HSE06 hybrid DFT predicts that cubic PZn₇ (Fm3̄m, no. 225) (with the lattice vectors of Cu₇P) has a computed band gap of 0.00 eV.

rev-vdW-DF2 gives Ba3Ti2S6 (I4/mmm) (-0.5% biaxial strain in the (001) plane) a net moment of 0.03 μB per atom.